Computed values

amorphous SiO2 with 4.1 OH per nm², reaction [C2H3O2]* + WF6 → F* + [C2H3O2]WF5 at a full inhibitor layer of acetic acid (bound by AcOH + OH* → C2H3O2* + H2O; 3.4 per nm²), 1.45 nm² cell, gas at 10 Pa | transition-state theory on HSE06-D3(BJ)//r²SCAN+rVV10 (remark: not checked against measurements; one patch of a glass that a learned potential made; the slab has a lower form; with estimated vibrations) | E<sub>A</sub> (Arrhenius) for volatile product desorption at 400 °C 1.05 eV | log10 of the desorption rate constant of the gaseous product in s⁻¹ at 400 °C 12.2
amorphous Si<sub>3</sub>N<sub>4</sub> with surface densities of 4.3 NH<sub>2</sub> and 4.3 NH per nm², reaction NH2* + OctSH → C8H17S* + NH3 (OctSH = 1-octanethiol), at a gas pressure of 10 Pa, in a 2.33 nm² simulation cell | transition-state theory on optB88-vdW//r²SCAN+rVV10 (remark: not checked against measurements; its edge-sharing tetrahedra may be unusually reactive; one patch of a glass that a learned potential made; the slab has a lower form) | E<sub>A</sub> (Arrhenius) for volatile product desorption at 250 °C 0.44 eV | log10 of the desorption rate constant of the gaseous product in s⁻¹ at 250 °C 10.5
amorphous Al2O3 with 7.2 OH per nm², reaction OH* + PhPO3H2 → C6H6O3P* + H2O (PhPO3H2 = phenylphosphonic acid), 1.11 nm² cell, gas at 10 Pa | transition-state theory on ωB97M-V//r²SCAN+rVV10 (remark: not checked against measurements; one patch of a glass that a learned potential made; the slab has a lower form; with estimated vibrations) | E<sub>A</sub> (Arrhenius) for volatile product desorption at 250 °C 0.96 eV | log10 of the desorption rate constant of the gaseous product in s⁻¹ at 250 °C 7.2
OH-terminated amorphous HfO<sub>2</sub> (6.7 OH nm⁻²), reaction C6H15OSi* + H* → C6H16OSi at a full inhibitor layer of butyl(dimethylamino)dimethylsilane (bound by SiMe2(nBu)(NMe2) + H* → SiC6H15* + C2H7N; 2.5 per nm²), lateral cell area: 1.19 nm² | transition-state theory on optB88-vdW//r²SCAN+rVV10 (remark: r2SCAN+rVV10 missed its lab check on layers' densities and losses; one patch of a glass that a learned potential made; other bonds change too) | E<sub>A</sub> (Arrhenius) for volatile product desorption at 250 °C 1.48 eV | log10 of the desorption rate constant of the gaseous product in s⁻¹ at 250 °C 6.0
amorphous Ta2O5 with 4.7 OH per nm², reaction O-H* + HfCp2Me2 → O-Hf(C5H5)2Me* + CH4 (HfCp2Me2 = bis(cyclopentadienyl)dimethylhafnium), 1.27 nm² cell, gas at 10 Pa | transition-state theory on rev-vdW-DF2//r²SCAN+rVV10 (remark: not checked against measurements; one patch of a glass that a learned potential made; the slab has a lower form) | E<sub>A</sub> (Arrhenius) for volatile product desorption at 250 °C 0.10 eV | log10 of the desorption rate constant of the gaseous product in s⁻¹ at 250 °C 12.2